Computed values

Formula, Symmetry, System, Functional, Result
CsKLaBiTe4, P2/m, -, DFT-r2SCAN, volume 41 Å^3/atom
In1 K2 Sb2 Tl1, Cm, -, DFT-PBEsol, wavenumber of the lowest-lying optical phonon at the Brillouin zone centre (negative if imaginary) 48.19 cm⁻¹
C5H10N2Te2, C2/c, 6 GPa, r2SCAN+D4, hole effective mass (harmonic mean over directions) 0.716 m_e
Al5 Cu2 Ta1, I4/mmm, 6 GPa, HISS+SOC, volume 14 Å^3/atom
Ca2 O5 Ti2, P4/mmm, -, vdW-DF3-opt2, mean density of states in a window of roughly ±0.2 eV centred on E_F 0.358 states/eV per atom
Bi2 In2 La2 O1, I4/mmm, -, DFT-HSE06, K_0 39 GPa
C1 Cl2 F3 I1, Cmce, under uniaxial strain of +2.4% in the [001] direction, r2SCAN+D3(BJ)-ATM, "hole effective mass (harmonic mean over directions) 1.403 m_e; total energy per atom referenced to zero strain 0.352 meV atom⁻¹; σ (uniaxial, tension positive) 0.233 GPa"
Ge2 In2 Ti1 V3, P3m1, -, DFT (LDA), volume 17 Å^3/atom